DFT results

We ran r²SCAN+U on CaTi2O4 (space group Pnma) and found that its net magnetic moment μ is 0.0 Bohr magnetons per atom. When rhombohedral Y3ScO6 (space group R3, rhombohedral) is calculated with r2SCAN, the ΔHf is -3.8 eV per atom. We ran r²SCAN+rVV10 on triclinic Cu3(AsO4)2 (copper(II) arsenate) (space group P-1, triclinic) and found that its net magnetic moment μ is 0.0 Bohr magnetons per atom. When Ti5Cr2C7 (space group P-1) is calculated with r2SCAN, the shear modulus is 177 GPa and the modulus of elasticity is 431 GPa. When tetragonal Ga2B (space group I4/mmm, tetragonal) is calculated with r2SCAN, the net magnetic moment μ is 0.0 Bohr magnetons per atom. We ran r2SCAN on Bi2O3 (space group R3) and found that its calculated Eg is 2.6 eV. Measurements on Bi2O3 (α, monoclinic, P21/c) find a band gap of 2.85 eV. We ran r2SCAN on tetragonal TiNi5Ge (space group I4/mmm, tetragonal) and found that its ΔHf is -0.4 eV per atom. We ran r2SCAN on cubic FePd7Be8 (space group I4132, cubic) and found that its ΔHf is -0.5 eV per atom. We ran r2SCAN on orthorhombic Ag2MgO2 (space group P21212, orthorhombic) and found that its ΔHf is -1.2 eV per atom. We ran r2SCAN on orthorhombic La3Ag3Al2 (space group Pmm2, orthorhombic) and found that its net magnetic moment μ is 0.0 Bohr magnetons per atom. When WBO4 (space group Amm2) is calculated with r²SCAN+U, the atomic volume is 10 Å³/atom. We ran r2SCAN on monoclinic Mg3RuO5 (space group C2/m, monoclinic) and found that its atomic volume is 10 Å³/atom. We ran r2SCAN on the (101) surface of marcasite-type cobalt diarsenide (without spin polarization) and found that its surface energy is 1.0 J m⁻². When triclinic GdAl22O34 (space group P-1, triclinic) is calculated with r2SCAN, the spin-spiral stabilization energy relative to the most stable collinear configuration is 0.0 meV per magnetic atom, the departure from collinearity between the closest mutually rotated neighbouring moments in the spiral is 0.00 deg and the magnitude of the spin-spiral wave vector q is 0 ° per nm. We ran r2SCAN on triclinic K2Sr3Si8 (space group P1, triclinic) (without spin polarization) and found that its atomic volume is 30 Å³/atom. When hexagonal NbFeGe (space group P-62m, hexagonal) is calculated with r2SCAN, the atomic volume is 15 Å³/atom. When orthorhombic YThCrCoSi4 (space group Pmmn, orthorhombic) (double counting: fixed, bands: r2scan, kelvin: 600) is calculated with r²SCAN+DMFT at 600 K with a fixed double counting, the magnetic-ion share of the DMFT DOS at the gap edge where that share is smaller (0 if gapless or if a wide band sets the gap) is 0.00 %. We ran r2SCAN on hexagonal WSi (space group P-6m2, hexagonal) and found that its ΔHf is 0.0 eV per atom. We ran HSE06 on monoclinic Cs5Ag5ZnAs4 (space group P2/m, monoclinic) and found that its calculated min. direct gap is 2.03 eV. We ran r²SCAN+rVV10 on trigonal Ni2MoS5 (space group P3m1, trigonal) and found that its atomic volume is 17 Å³/atom. When La2BiS5 (space group P-1) is calculated with r²SCAN+rVV10, the density is 5.39 g/cm^3, the energy above the lowest-energy combination of other phases is 86 meV per atom and the E_coh is 4.97 eV per atom. When rhombohedral AlSi3C3N (space group R3m, rhombohedral) is calculated with r2SCAN, the ΔHf is -0.6 eV per atom. We ran r²SCAN+rVV10 on tetragonal PtO(SeO4) (space group I-4, tetragonal) and found that its atomic volume is 11 Å³/atom. We ran r2SCAN on monoclinic Mg5VO6 (space group C2/m, monoclinic) and found that its maximum local magnetic moment is 2.21 μ_B, its μ_0M_s is 0.00 T and its lowest energy among non-FM spin configurations, referenced to FM is -5 meV per magnetic atom. When monoclinic SeI2O6 (space group C2/c, monoclinic) is calculated with r²SCAN+rVV10, the shear modulus is 17 GPa and the modulus of elasticity is 43 GPa. When Ru2CrSi (space group Fm-3m) (j: 0.45, double counting: fixed, bands: pbesol, kelvin: 600) is calculated with PBEsol+DMFT at 600 K with J = 0.45 eV and a fixed double counting, paramagnetic, the band gap of the paramagnetic state from DMFT is 0.0 eV, the maximum single-axis long-lived local moment of the paramagnetic phase from DMFT is 1.95 μ_B and the largest equal-time local moment along one axis in DMFT is 2.47 μ_B. When trigonal Li3O (space group P-3m1, trigonal) is calculated with r2SCAN, the atomic volume is 12 Å³/atom. When monoclinic Ag2Be2SnS5 (space group Pc, monoclinic) is calculated with r²SCAN+rVV10, the density is 4.39 g/cm^3, the energy above the lowest-energy combination of other phases is 49 meV per atom and the E_coh is 3.94 eV per atom. When TbMn4Fe8 (space group Fmm2) is calculated with r2SCAN, the ΔHf is 0.0 eV per atom. We ran r2SCAN on rhombohedral Hf4NbC5 (space group R-3m, rhombohedral) and found that its ΔHf is -1.0 eV per atom. When trigonal MnSb2Se5 (space group P3, trigonal) is calculated with r²SCAN+rVV10, the ΔHf is -0.4 eV per atom. We ran r²SCAN+U on rhombohedral RbFeO2 (rubidium ferrite) (space group R-3c, rhombohedral) and found that its density is 4.22 g/cm^3.